Simulation summary

Calculations on the reactant complex of the gas-phase protolysis Al(C2H5)3 + N2H4 → Al(NH2NH)(C2H5)2 + C2H6 (singlet) with ωB97X-D3(BJ) yield a H-C distance (bond that the reaction forms) of 2.60 Å and a H-C Mayer bond order (bond that the reaction forms) of 0.00.